Calculated properties

At the DD-r²SCAN + one-dimensional multiphonon theory with HSE06 coupling level, Mg(Si)-C(Si) in 4H-SiC (kk configuration on Si sites, total magnetic moment 1 μ_B for q = -1 and 0 μ_B for q = -2) (remark: from an extrapolated curve; other routes probably dominate; such values missed their lab check badly, and real capture can be far faster) shows a hole trapping cross-section at room temperature, direct multiphonon mechanism, trap charge -2 before capture of 1.8e-18 cm².
According to r²SCAN+rVV10, the reaction Si-O + HCl → Si-Cl + H-O of one molecule with one Si-O bond in SiO2 (amorphous, ordinary density, from bond switching) (single typical site: bond length 1.62 Å, Si under attack with 4 O neighbors, departing O with 2 Si neighbors and a bond angle of 156°) (remark: the glass is a bond-switching model; the attacked bond doesn't fully break) has a zero-point energy correction to the transition-state energy relative to the free gas and the empty glass of 0.12 eV and a ZPE(products) − ZPE(free reactant molecule) − ZPE(empty glass) of 0.13 eV.
At the PBEsol level, an adsorbed Cu monomer on ML 1T-HfSe2 (remark: the same calculation in r2SCAN+rVV10 missed its lab check on metal adatoms) shows a ΔE_ads from the free atom (negative = exothermic) of -3.264 eV.
At the r²SCAN+rVV10//rev-vdW-DF2 level, Co(CH2CHCH)(CO)3* dissociation into Co(CO)3* and CH2CHCH* on the Co/Si-terminated CoSi2(110) surface (remark: the same calculation in rev-vdW-DF2 missed its lab check; further bonds break past the saddle) shows an intrinsic activation energy of the surface step, from the adsorbed reactant of 0.38 eV.
According to PBEsol on HSE06 geometries, an As dangling bond (backed by two Ga) (charge -1; 0.5 Å into the GaAs from the interface; nearest its centre are As at 0.0 Å, Ga at 2.4 Å and Ga at 2.5 Å) in a stack of Al2O3 on the As-terminated (001) face of GaAs (remark: atoms' shifts narrowly missed their lab check; one small model of the interface) has a change in initial-state As 3d binding energy caused by the defect at one atom 0.0 Å from its centre of -0.75 eV, a change in initial-state Ga 2p binding energy caused by the defect at one atom 2.4 Å from its centre of -0.30 eV, a change in initial-state Ga 2p binding energy caused by the defect at one atom 2.5 Å from its centre of -0.32 eV, a change in initial-state Al 2p binding energy caused by the defect at one atom 2.7 Å from its centre of -0.35 eV, a change in initial-state O 1s binding energy caused by the defect at one atom 3.0 Å from its centre of -0.57 eV and a change in initial-state O 1s binding energy caused by the defect at one atom 3.2 Å from its centre of -0.39 eV.
At the G0W0@ωB97X-D3(BJ)//ωB97X-D3(BJ) level, gaseous Nb(iPr)F4 (name: tetrafluoro(isopropyl)niobium) (remark: not checked against measurements) shows a binding energy of occupied level 13, counted from the highest, with levels of like energy grouped of 16.7 eV, a binding energy of occupied level 14, counted from the highest, with levels of like energy grouped of 16.8 eV, a binding energy of occupied level 15, counted from the highest, with levels of like energy grouped of 17.3 eV, a binding energy of occupied level 16, counted from the highest, with levels of like energy grouped of 19.8 eV, a binding energy of occupied level 17, counted from the highest, with levels of like energy grouped of 23.0 eV and a binding energy of occupied level 18, counted from the highest, with levels of like energy grouped of 25.4 eV.
At the r²SCAN molecular dynamics level, one impact of a neutral 35 eV Ar atom on Br/Si(100)-(2×1) (two Br per dimer, one on each atom) (impinging along the normal 0.1 Å from the top atom (Br), path 0.10 Å from Br raised 2.1 Å above the top and 0.70 Å from Si at the top, 0 K substrate) (remark: not checked against measurements; one trajectory, not a mean) shows an Ar kinetic energy after reflection of 6.12 eV, a final-to-initial energy ratio of scattered Ar of 17.5 %, a θ_f (scattered Ar, from normal) of 14 degrees and a scattering angle of reflected Ar relative to the incident direction of 166 degrees.
According to PBEsol, Ca-Ge co-doped wurtzite GaN with 12.5% Ca and 12.5% Ge on the cation sites (zero stress, one Ga36Ca6Ge6N48 special quasirandom structure (SQS)) (remark: the same calculation in HSE06 missed its lab check) has a calculated VBM–CBM gap (counting any defect levels) of 0.93 eV.
At the r2SCAN level, a Ga atom (bonded to 4 O; 3.81 Å from the defect) at interstitial H (charge -1; as a hydroxyl; nearest metals Zn at 2.4 Å, In at 2.7 Å, In at 3.1 Å, Ga at 3.1 Å and Ga at 3.2 Å) in a-InGaZnO (In:Ga:Zn = 4:1:1) (remark: such values missed their lab check; a learned potential made the glass; it may ionize in a larger cell; metals trap two of the electrons, and in HSE06 such forms are almost never as stable as charge +1; includes a lasting rearrangement of the glass) shows a ⁷¹Ga quadrupolar coupling constant C_Q of 17.8 MHz and an asymmetry parameter of the nuclear quadrupole interaction of 0.67.
At the BEEF-vdW on rev-vdW-DF2 geometries level, an ordered monolayer of the thiol C6H5F9S (R-SH → RS* + H*, R = 1H,1H,2H,2H-perfluorohexyl, H* on a surface anion) on pristine m-HfO2(001) (Γ = 2.53 molecules nm⁻², 2/cell) (remark: this kind of calculation missed its lab check; such changes were mostly too negative; the surface may rebuild to a lower form) shows a work function shift relative to the uncoated surface, from the vacuum potential step in the absence of band bending of -0.05 eV.
At the ωB97M-V/SMD//B3LYP-D4 level, the third transition state in the aqueous cleavage of the Si-O bond of Si(OH)3-OH by acid hydrolysis with H3O⁺ (6 further explicit waters, etchant at 1 mol/L, associative path; at this point: Si-O breaks) shows a Si-O Wiberg bond order (bond to the leaving group) of 0.19, a net atomic charge of the silicon centre from intrinsic atomic orbitals of 1.92 e and an IAO atomic charge on the departing O atom of -0.74 e.
According to RPBE on r²SCAN+rVV10 geometries, a polar Pca2_1 Hf0.5Zr0.5O2(001) slab between the Ta faces of two TaN(111) electrodes shorted together (8 cation planes thick, ordered alloy, rock-salt TaN strained to fit the film, abrupt single-domain model, polarization counted from cubic fluorite, with 1/2 O removed and 1/2 N added for each outermost cation at its top interface, polarized away from the top interface) (remark: not checked against measurements; an electrode reconstructed; an electrode reconstructed in the reference capacitor) has a change in conduction band offset at the top electrode relative to the stoichiometric interface of 0.33 eV.
According to rev-vdW-DF2, the band of the scissor of NH2 bonded to Hf and Si (mixed with the scissor of NH2 bonded to Si; one mode per cell) at the reacting site after the step N-H* + Hf(NMe2)4 → N-Hf(NMe2)3* + HNMe2 on β-Si3N4(10-10) with 4.5 NH2 and 4.5 NH per nm² (1.3 nm² cell) (remark: not checked against measurements; the product may have lower forms) has a per-cell infrared absorption intensity for light polarized normal to the surface of 1.5 km/mol.
At the r2SCAN level, N trapped at a vacancy of V in V2AlC (P63/mmc) (N next to 3 Al and 2 V) (remark: not checked against measurements) shows a ZPE-uncorrected E_bind(N_i–vacancy) with attraction taken as positive of 0.12 eV and an interstitial N–vacancy binding energy including zero-point energy (positive = attractive) of 0.12 eV.
According to ωB97X-D3(BJ), the gas-phase oxidative addition TaHCp2 + HF → TaH2Cp2F has a product F-H distance for the bond that was broken of 2.34 Å, a MBO of the broken F–H bond in the product of 0.00, a Ta-F distance in the product (new bond) of 2.01 Å, a product Mayer bond order for the newly created Ta–F bond of 0.84, a Ta-H distance in the product (new bond) of 1.76 Å and a product Mayer bond order for the newly created Ta–H bond of 0.91.
According to r²SCAN with HSE06 band edges + a polaron self-interaction correction, Zr on Al's site in InAl3P4 (P-43m) (an ordered alloy) (remark: less sure for a partly filled d or f shell; the host's gap may be too narrow; this method missed its lab check) has a donor level (+1/0) above E_v of 1.58 eV and a donor level (+1/0) below E_c of 0.82 eV.
At the rev-vdW-DF2 level, CH3OH(ads) → CH3(ads) + OH(ads) on Cp-precovered Ru(0001) (1.9 (Cp) per nm²) (A = 1.59 nm²) (remark: this method missed its lab check on clean surfaces' barriers) shows an intrinsic activation energy of the surface step, from the adsorbed reactant of 1.62 eV, an E_a,rev (from separately adsorbed products) of 2.52 eV and a transition-state level on the energy profile, with the gas-phase reactant as zero of 1.03 eV.
According to r²SCAN ΔSCF on HSE06 geometries, a Ga atom (bonded to 3 N at 1.95 to 1.97 Å and 1 O at 1.96 Å; 5.3 Å from the defect's centre; 0.8 Å into the GaN from the interface at the Ga face (0001) of GaN) at a Ga vacancy (charge 0; spin moment 3 μB; 6.1 Å into the GaN from the interface at the Ga face (0001) of GaN) in a stack of Al2O3-covered GaN(0001) (remark: atoms' shifts narrowly missed their lab check; one small model of the interface; the glass has partly ordered; the mean of any spin-split line) has a ΔBE (Ga 2p, same atom, with defect minus without) of -0.07 eV.
At the binary-encounter-Bethe (BEB) theory on G0W0 levels//ωB97X-D3(BJ) level, gaseous W(O)H2 (name: dihydridooxotungsten) (remark: not checked against measurements) shows a σ_ion (total, electron impact, 10 eV) of 0.0585 Å², a σ_ion (total, electron impact, 12 eV) of 0.431 Å², a σ_ion (total, electron impact, 15 eV) of 1.48 Å², a σ_ion (total, electron impact, 20 eV) of 3.42 Å², a σ_ion (total, electron impact, 30 eV) of 5.73 Å² and a σ_ion (total, electron impact, 50 eV) of 7.39 Å².
According to ωB97X-D3(BJ), the transition state for the insertion reaction SiCl(CH3)3 + SiHCl → CH3SiHClSiCl(CH3)CH3 in the gas phase (singlet-state reaction) has a Si-C distance (breaking bond) of 2.18 Å, a MBO of the breaking Si–C bond of 0.55, a forming-bond distance r(Si–Si) of 2.33 Å, a Mayer bond order of the nascent Si–Si bond of 0.83, a r(Si–C) for the bond being formed of 2.14 Å and a Mayer bond order of the forming Si-C bond of 0.64.
According to LAK on r²SCAN geometries, an O atom (bonded to 2 In and 2 Zn; 3.73 Å from the defect) at an O vacancy (charge +2; the missing O was bonded to 1 In and 3 Zn; nearest metals Zn at 2.3 Å, In at 2.4 Å, Zn at 2.8 Å, Zn at 2.9 Å and Zn at 3.0 Å) in a-InZnO (In:Zn = 1:2) (remark: such values missed their lab check; a learned potential made the glass) has a C_Q(¹⁷O) of 2.45 MHz.
According to r2SCAN, V(O)-N(O) in α-SnO (P4/nmm, No. 129) (charge -1, C1 but nearly C2 symmetry, local vibrational mode: the only one) (remark: its lab check passed, but had no case like this; may lie within the host's longitudinal optical band) has a harmonic wavenumber ν̃ of 563 1/cm and a ν̃_harm (¹⁴N → ¹⁵N at the defect's N) of 549 1/cm.
At the rev-vdW-DF2 level, solid Al3(C6H18PSi2)3H6 (C6H18PSi2 has SMILES C[Si](C)(C)[P-][Si](C)(C)C) (molecular crystal, space group P63) (remark: this method missed its lab check on differences between like compounds; melting and decomposition are ignored; this method overstates metal-organics' vapor pressures, on average over tenfold; this functional's sublimation energies depend on the pseudopotentials) shows a log₁₀(P_sat/Pa) at 25 °C of -10.1, a log₁₀(P_sat/Pa) at 200 °C of 0.6, a log₁₀(P_sat/Pa) at 250 °C of 2.3, a log₁₀(P_sat/Pa) at 300 °C of 3.7 and an equilibrium sublimation temperature at p = 1 Torr of 518 K.
At the ωB97M-V/SMD//B3LYP-D4 with 12 explicit outer waters and a learned potential's vibrations level, the aqueous conversion of [VO(C6H6O7)(OH)(H2O)] (octahedral, singlet, ligand bound by 1 alcohol O and 2 carboxyl O, protonated at carboxyl O ×2) to [VO(C6H7O7)(OH)2] (octahedral, singlet, ligand bound by 1 alcohol OH and 2 carboxyl O, protonated at carboxyl O ×2 and coordinated alcohol O) (balanced by liquid water; ligand, in any protonation state: citrate) (remark: not checked against measurements; unsure by about 10 kJ/mol) shows a Gibbs energy change under standard-state conditions at 25 °C of 8.0 kJ/mol.
At the rev-vdW-DF2 level, the reaction Ni(CH2CHCH2)Cp(g) + 3 H2(g) → Ni(s) + 4 C2H4(g) (remark: this method missed its lab check, putting depositions too far uphill) shows a reaction energy without zero-point or thermal corrections of -0.39 eV, a reaction free energy at 200 °C with each gas at 1 bar of -0.50 eV, a reaction free energy at 300 °C with each gas at 1 bar of -0.60 eV and a reaction free energy at 400 °C with each gas at 1 bar of -0.69 eV.
At the r²SCAN+rVV10 on r²SCAN geometries level, an extra Sc atom in fluorosilicate glass (SiOF) with 7% F (most stable site in each amorphous cell, cell-averaged) (remark: not checked against measurements; the glass is a bond-switching model) shows a triple donor level (+3/+2) above E_v of 1.47 eV, a double donor level (+2/+1) above E_v of 2.24 eV and a donor level (+1/0) above E_v of 4.91 eV.
At the r²SCAN+rVV10//rev-vdW-DF2 level, atomic H adsorbed on Si-terminated PtSi(011) (axes b < a < c) precovered with 6.3 I per nm² (1.58 nm² cell) (remark: the same calculation in rev-vdW-DF2 missed its lab check on clean surfaces; the surface itself rearranges) shows an E_f [reference species: H2(g)] of 0.01 eV and a change in adsorption energy relative to the clean surface (positive = weaker binding) of 0.83 eV.
At the HSE06 level, Mg on C's site next to O on C's site in C (Fd-3m) (charge 0, spin 1, about Cs symmetry, nucleus: C with 3 C at 1.48 to 1.51 Å and 1 Mg at 1.83 Å, 3.23 Å from the atom with the most spin, mean of 2 alike) (remark: the ground state is unsure) shows a ¹³C Fermi contact term a of 11.0 MHz, an axial component b of the carbon-13 hyperfine tensor (A∥ = a + 2b) of 7.37 MHz, an atomic spin population (Voronoi partitioning) of 0.115 electrons, a s-projected spin magnetization within the atom's PAW sphere of 0.005 electrons and a net p-electron spin within the atom's projector augmented-wave sphere of 0.077 electrons.
At the ωB97M-V/SMD//B3LYP-D4 level, the reaction of the HF2⁻ anion with Si(OH)2F–OSiH3 (model compound for SiO2) that cleaves the Si–O linkage in water (etchant at 1 mol/L, no additional explicit waters, associative path) (remark: this method missed its lab check; with so few waters the barrier may be far off) shows an overall free-energy barrier ΔG‡ (25 °C, largest climb from the reactants or any earlier minimum) of 34.0 kJ/mol, a common logarithm of the transition-state theory (TST) rate per bond per second in 1 molar etchant at 25 °C of 6.8 and an Eyring log(k_2/M⁻¹ s⁻¹) per bond at 25 °C and infinite dilution of 8.7.
At the r²SCAN+rVV10 level, an isolated slab with 5 metal-atom layers built from bulk ferroelectric Pca21 ZrO2 in the (111) orientation (polar c axis, 4 O replaced with F (2 F per O) on each face of a 46 Å² surface cell) (remark: not checked against measurements) shows a percent change in the distance between cation planes 1 and 2 with respect to the bulk (counting from the positively polarized surface) of 8.2 %, a percent change in the distance between cation planes 2 and 3 with respect to the bulk (counting from the positively polarized surface) of 0.2 %, a percent change in the distance between cation planes 3 and 4 with respect to the bulk (counting from the positively polarized surface) of 0.9 % and a percent change in the distance between cation planes 4 and 5 with respect to the bulk (counting from the positively polarized surface) of 15.8 %.
At the HSE06 on r²SCAN geometries level, an O atom (bonded to 1 In and 3 Zn; 3.22 Å from the defect) at an O vacancy holding one H (charge +1; as H on metal; the missing O was bonded to 4 Zn; nearest metals Zn at 1.9 Å, Zn at 2.0 Å, Zn at 2.1 Å, Zn at 3.1 Å and Zn at 3.1 Å) in amorphous In-Zn oxide (In:Zn = 1:5) (remark: such values missed their lab check; a learned potential made the glass) shows a C_Q(¹⁷O) of -1.70 MHz.
At the optB86b-vdW on r²SCAN geometries level, interstitial Ag in Ta4N3 (I4/mmm) (vacancy-ordered rock-salt structure) (remark: not checked against measurements) shows a solution energy of Ag relative to bulk Ag of 6.43 eV.